DFT results

We ran HSE06 on BaSr2Pb3Se5S [P1] and found that its cell volume per atom is 30.7 Å³/atom.
We ran optB88-vdW on NaAuPbTe₂ [P2/c] and found that its hole effective mass m_h* harmonically averaged over directions is 0.503 m_e.
We ran LDA on SrGeS₂ [R3̄m] (remark: doubtful: it includes the strain energy of another functional's geometry) and found that its formation energy is -1.23 eV per atom.
When In3Ga2P5 [I-4m2] is calculated with PBEsol, the formation energy is -0.26 eV per atom.
We ran r²SCAN+D3(BJ) on VF₅ (vanadium pentafluoride) [P4/n] (at 3 GPa) and found that its computed bandgap energy is 3.66 eV.
When MgNi3Sc4 [Im-3m] is calculated with LDA, the polycrystalline longitudinal sound velocity is 5.942 km/s, the v_t (polycrystal) is 3.249 km/s and the Debye temperature (elastic) is 429.5 K.
We ran r2SCAN on BaTeWO6 [P3] and found that its CBM effective mass is 1.21 m_e.
We ran PET-MAD-S 1.6+D3(BJ) (machine-learned potential) on TeSbI [P3m1] and found that its κ_l,avg (300 K) is 2.183 W m⁻¹ K⁻¹, its lattice thermal conductivity κ_⊥ (normal to c) at 300 K is 2.882 W m⁻¹ K⁻¹, its lattice contribution to the c-axis thermal conductivity at 300 K is 0.784 W m⁻¹ K⁻¹ and its κ_l,avg (300 K, no isotope scattering) is 2.192 W m⁻¹ K⁻¹.
We ran PET-OMat-S+D3(BJ) (machine-learned potential) on Rb₂HfCl₄Br₂ [I4/m] and found that its formation energy is -2.18 eV per atom.
When Nb₄C₃ [I4/mmm] is calculated with PBEsol, the formation energy is -0.60 eV per atom.
We ran r2SCAN on LaSeF (lanthanum fluoride selenide) [P6̄m2] and found that its single-crystal elastic constant C13 is 33.85 GPa, its single-crystal elastic constant C33 is 142.4 GPa, its single-crystal elastic constant C44 is 36.92 GPa, its VRH Poisson's ratio is 0.286, its polycrystalline longitudinal sound velocity is 4.837 km/s and its v_t (polycrystal) is 2.650 km/s.
When Pd₂Ni [I4/mmm] (+3% uniaxial strain along [001]) is calculated with PBEsol+SOC, the computed bandgap energy is 0.00 eV.